DFT results

HfI4 adsorbed on amorphous Al2O3 with 7.2 OH per nm² (coverage 0.90 per nm², intact) was studied in ωB97M-V//r2SCAN+rVV10 (remark: not checked against measurements; one small patch, and a learned potential made the glass; the surface is metastable, as it has a lower form; a bond of the surface opens), where its adsorption energy, defined as E(adsorbate/surface) − E(surface) − E(free adsorbate) equals -2.69 eV.
CH2C* → CH2* + C* on W(110) was studied in rev-vdW-DF2, where its length of the breaking C-C bond at the TS equals 2.00 Å, its TS imaginary mode frequency with a frozen slab (absolute value) equals 471 cm-1, its net Bader charge on the adsorbate in the activated complex equals -1.53 e and its change in forward activation energy on including zero-point energy equals -0.08 eV.
Molybdenum in an interstitial position in AlSb (aluminum antimonide) was studied in HSE06 (remark: a lower state may be missing; this method missed its lab check on levels), where its full width at half maximum of the emission band at 300 K for electron capture at charge +1 equals 0.21 eV.
Within r²SCAN, w-AlN:Gd with Gd at 16.7% of cation sites ((0001) epitaxial film, +3% biaxial strain, alloy modeled by one Al40Gd8N48 SQS) (remark: the same calculation in r2SCAN+rVV10 missed its lab check) is found to have a thickness coupling coefficient kt² of 13.8 %.
Within PBE0-D3(BJ), gaseous Zr(NH2)(NMe2)3 is found to have a closest Zr-N separation between the central atom and its ligands of 2.043 Å, a largest Zr-N separation between central Zr and a ligand N of 2.070 Å, an IAO atomic charge at the Zr center of 1.41 e and an atoms-in-molecules (AIM) charge of the central Zr atom of 2.41 e.
An O atom (of a hydroxyl; neighbours Zn at 1.92 Å (which has 4 O), Zn at 2.05 Å (3 O); H at 0.982 Å; 0.98 Å from the defect) at interstitial H (charge -1; as a hydroxyl; nearest metals Zn at 2.5 Å, Zn at 2.5 Å, Zn at 2.6 Å, Zn at 2.8 Å and Zn at 3.0 Å) in In-Ga-Zn oxide (amorphous, 1:3:6 metal atomic ratio) was studied in r²SCAN (remark: such values missed their lab check; a learned potential made the glass; it may ionize in a larger cell; metals trap two of the electrons, and in HSE06 such forms are almost never as stable as charge +1), where its ¹⁷O C_Q equals -5.18 MHz and its EFG asymmetry parameter η equals 0.69.
An In atom (bonded to 6 O; 3.38 Å from the defect) at an O vacancy holding two H (charge 0; as two H on metals; the missing O was bonded to 1 In and 3 Zn; nearest metals Zn at 1.9 Å, Zn at 2.1 Å, In at 2.1 Å, Zn at 2.8 Å and Zn at 3.3 Å) in In-Ga-Zn oxide (amorphous, 3:1:1 metal atomic ratio) was studied in LAK on r2SCAN geometries (remark: such values missed their lab check, which had only other elements; a learned potential made the glass), where its nuclear quadrupole interaction constant C_Q(¹¹⁵In) equals 169 MHz.
the MoCl5 adsorbate on an a-Si2N2O slab (areal densities in nm⁻²: NH2 = 1.7, OH = 3.4, NH = 3.4) (0.85 intact molecules per nm²) was studied in HSE06-D3//r2SCAN+rVV10 (remark: not checked against measurements; one small patch, and a learned potential made the glass; the surface is metastable, as it has a lower form; a bond of the surface opens), where its adsorption energy, defined as E(adsorbate/surface) − E(surface) − E(free adsorbate) equals -1.68 eV.
N/Cu(111) adlayer system with atomic N (supercell area of 0.9 nm²) was studied in optB88-vdW//rev-vdW-DF2, where its E_form per adsorbate (mean, 1.1 nm⁻², N2(g) reference) equals 1.32 eV.
Tetrakis(dimethylamido)hafnium adsorbed on a full inhibitor layer of isopropanol (bound by iPrOH → C3H7O* + ½ H2; 3.8 per nm²) on bare Ru(0001) (1.57 nm² cell) was studied in optB88-vdW//r2SCAN+rVV10 (remark: not checked against measurements), where its adsorption energy for molecular (undissociated) adsorption, negative if favourable equals -0.78 eV.
Within HISS, H_i in a-In-Ga-O (In:Ga = 3:1) (mean across sites) (remark: a learned potential made the glass; not checked against measurements; in r2SCAN it would probably ionise first at some sites) is found to have a lowest elementary-step migration energy of metal-bound H to another metal, charge -1 of 0.82 eV.
Within r2SCAN + Boltzmann transport with a constant mean free path, LuRu3B2 in P6/mmm, no. 191 (r²SCAN geometry) (remark: this method missed its lab check; the bands' parts of the mean Hall coefficient nearly cancel, so unequal scattering could change even its sign) is found to have an ordinary Hall coefficient R_0 at 295 K in a weak field parallel to a (negative for electron-like carriers) of 0.228 ×10⁻¹⁰ m³/C, an ordinary part of the weak-field Hall coefficient at 295 K for H//c (R_H < 0 if electron-like) of 1.49 ×10⁻¹⁰ m³/C and an ordinary Hall effect (OHE) coefficient averaged over orientations at 295 K (weak field, negative for electrons) of 0.647 ×10⁻¹⁰ m³/C.
Within r2SCAN + T-matrix and Boltzmann transport, a lead-on-magnesium substitution in MgO (magnesium oxide) (neutral point defects, number density 1·10²⁰ cm⁻³) (remark: this method missed its lab check) is found to have an average inverse phonon lifetime due to defects at 2 THz of 15 ns⁻¹, an average inverse phonon lifetime due to defects at 3 THz of 740 ns⁻¹, an average inverse phonon lifetime due to defects at 4 THz of 90 ns⁻¹, an average inverse phonon lifetime due to defects at 6 THz of 68 ns⁻¹, an average inverse phonon lifetime due to defects at 8 THz of 120 ns⁻¹ and an average inverse phonon lifetime due to defects at 12 THz of 200 ns⁻¹.
Within r2SCAN + SOC + Boltzmann transport with a constant mean free path, LaRh3 in P63/mmc, no. 194 (r²SCAN geometry) (remark: the same calculation in r2SCAN missed its lab check) is found to have an ordinary Hall coefficient R_0 at 295 K in a weak field parallel to a (negative for electron-like carriers) of -3.60 ×10⁻¹⁰ m³/C, an ordinary part of the weak-field Hall coefficient at 295 K for H//c (R_H < 0 if electron-like) of 2.99 ×10⁻¹⁰ m³/C and an ordinary Hall effect (OHE) coefficient averaged over orientations at 295 K (weak field, negative for electrons) of -1.41 ×10⁻¹⁰ m³/C.
Within harmonic transition-state theory on r2SCAN+rVV10//rev-vdW-DF2, the reaction Ti(NH)Br* → TiBr* + NH* on N/Ti-terminated TiN(100) (remark: the same calculation in rev-vdW-DF2 missed its lab check on barriers; the saddle has no imaginary mode on a rigid slab) is found to have a log10(k_f/s⁻¹) at 200 °C of -15.5, a log10(k_f/s⁻¹) at 300 °C of -10.6, a log10(k_f/s⁻¹) at 400 °C of -7.1 and a log10(k_rev/s⁻¹) at 300 °C, per site at unit coverages of 9.9.
the gas-phase reaction BiH2(CF3) → BiH2 + CF3 was studied in r2SCAN-D4//PBE0-D3(BJ) (remark: not checked against measurements), where its bond dissociation enthalpy (BDE) at 298 K equals 187.5 kJ mol⁻¹.
Within rev-vdW-DF2, the reaction CH2OH* → HCHO* + H* on Rh(211) (remark: not checked against measurements) is found to have a ΔE_rxn (species adsorbed separately) of -0.22 eV.
the transition state of the gas-phase ligand metathesis of SiF4 with AlCl3 yielding SiClF3 and AlCl2F (singlet pathway) was studied in ωB97X-D3(BJ), where its d(Si–F) of the breaking bond equals 1.79 Å, its bond order (Mayer) of the Si–F bond undergoing cleavage equals 0.66, its d(Al–Cl) of the breaking bond equals 2.21 Å, its bond order (Mayer) of the Al–Cl bond undergoing cleavage equals 0.77, its distance between the Si and Cl atoms of the bond being made equals 2.34 Å and its BO_Mayer(Si–Cl) of the forming bond equals 0.66.
Within r2SCAN with semicore states, an O atom (bonded to 4 Zn at 1.90 to 2.01 Å) in amorphous indium zinc oxide with an atomic In:Zn ratio of 1:5 (quenched structure 1, no defects) (remark: such values missed their lab check; a learned potential made the glass) is found to have a ¹⁷O C_Q of -1.18 MHz.
gaseous HfCl3I was studied in PBE0-D3(BJ), where its μ equals 0.30 D, its ε_HOMO equals -8.40 eV, its calculated E_LUMO − E_HOMO equals 6.15 eV, its zero-point vibrational correction equals 11.0 kJ mol⁻¹, its molar entropy under standard conditions of pressure, 298 K equals 396 J/(mol K) and its harmonic ν̃ of the most intense IR band equals 396 cm-1.
gaseous TaF5(NH3) (name: amminepentafluorotantalum) was studied in r2SCAN-D4//ωB97X-D3(BJ) (remark: not checked against measurements), where its VIE equals 12.56 eV, its adiabatic ionization energy (AIE) with the cation as a loose complex of fragments equals 10.49 eV, its adiabatic electron affinity equals 0.20 eV and its anion VDE equals 1.02 eV.
Within B2GP-PLYP-D3(BJ)//ωB97X-D3(BJ), the gas-phase dissociative ionization e⁻ + InCl(AsH3) → In(AsH3) + Cl⁺ + 2 e⁻ (remark: not checked against measurements) is found to have a 0 K thermochemical threshold energy of 17.38 eV.
gaseous MoOCl(NEt2) (name: chloro(diethylamido)oxomolybdenum) was studied in ωB97X-D3(BJ) (remark: a ground state's spin is unsure), where its zero-point energy equals 3.916 eV.
the aqueous half-reaction [Ce(OH)(H2O)7]³⁺ + H⁺ + e⁻ ⇌ [Ce(H2O)8]³⁺ was studied in ωB97M-V/C-PCM//B3LYP-D4 with no outer waters (remark: the same calculation in ωB97M-V/SMD missed its lab check), where its standard reduction potential on the SHE scale equals 2.28 V.